Computed values

According to r²SCAN, Ta2Co3Si (P63/mmc) has a G of 135 GPa and a Young's modulus (Y) of 346 GPa.